At the r2SCAN+U level, rhombohedral MnTcO3 (space group R3c, rhombohedral) shows a highest magnetic moment on any atom of 4.11 μB, a magnetization of 0.00 T and a lowest energy among non-FM spin configurations, referenced to FM of -166.2 meV per magnetic atom.

According to DFT (r2SCAN), tetragonal RbMn2Cl2F5 (space group I4/mmm, tetragonal) has a volume per atom of 17.7 A^3/atom.

According to r2SCAN+rVV10, orthorhombic ordered Cs0.2Li0.8Cl (space group Cmc2_1, orthorhombic) has an E_form of -2.10 eV per atom.

According to RPBE against the same mixture, cubic TlHgF3 (space group Pm-3m, cubic) (compare: mixture) has an E_RPBE(compound) − E_RPBE(competing-phase mixture) of 17 meV per atom.